When GaVMoO7 [Pm] is calculated with DFT-PBE, the density is 1.65 g/cm³, the energy above competing phases is 69 meV/atom and the cohesive energy is 5.62 eV/atom. We ran r2SCAN+U on NaCrZrF7 [C2/m] and found that its density is 3.60 g/cm³ and its energy above competing phases is 56 meV/atom. When Sr2CuFeO3Se [P4/nmm] is calculated with DFT-r2SCAN, the density is 5.68 g/cm³, the energy above competing phases is -22 meV/atom and the cohesive energy is 4.98 eV/atom. When Li2V5O13 [P1] is calculated with r2SCAN+U, the density is 2.90 g/cm³ and the energy above competing phases is 73 meV/atom. When Hg3Au2S4 [Pban] is calculated with DFT-r2SCAN, the density is 7.88 g/cm³ and the cohesive energy is 2.39 eV/atom. When Mn2Rh4Se3S5 [Cm] is calculated with DFT-r2SCAN, the density is 5.75 g/cm³, the energy above competing phases is 16 meV/atom and the cohesive energy is 4.33 eV/atom. We ran DFT-r2SCAN on HoPaO4 [P4/mmm] and found that its density is 9.99 g/cm³ and its energy above competing phases is -155 meV/atom. We ran r2SCAN+D4 on NH4SiCl3 [R3c] and found that its density is 1.70 g/cm³ and its energy above competing phases is 149 meV/atom. We ran r2SCAN+rVV10 on CsN5 [Imm2] (no spin) and found that its density is 2.89 g/cm³ and its cohesive energy is 4.18 eV/atom. When HB3O5 [P2_1] is calculated with DFT-PBE, the density is 2.91 g/cm³ and the cohesive energy is 6.14 eV/atom. When GaCrSe3 [Pnma] is calculated with DFT-r2SCAN, the density is 4.93 g/cm³, the energy above competing phases is -26 meV/atom and the cohesive energy is 3.58 eV/atom. When FeCl3 [C2/c] is calculated with r2SCAN+U+rVV10, the density is 2.78 g/cm³ and the energy above competing phases is 62 meV/atom. As measured, FeCl3 (R-3) has a density of 2.898 g/cm³ (298 K). We ran r2SCAN+rVV10 on SiC2F5 [C2/m] and found that its density is 2.15 g/cm³, its energy above competing phases is 48 meV/atom, its cohesive energy is 5.48 eV/atom and its states at Fermi level is 0.00 per eV per atom. When Y2Fe15Al2 [R-3m] is calculated with DFT-r2SCAN, the density is 6.67 g/cm³, the energy above competing phases is 60 meV/atom, the cohesive energy is 4.54 eV/atom and the states at Fermi level is 0.61 per eV per atom. We ran r2SCAN+rVV10 on GdSbF6 [R3] and found that its density is 6.25 g/cm³, its energy above competing phases is 147 meV/atom and its cohesive energy is 4.89 eV/atom. When La2ErO3(BO3) [C2/m] is calculated with DFT-PBE, the density is 6.06 g/cm³ and the energy above competing phases is 63 meV/atom.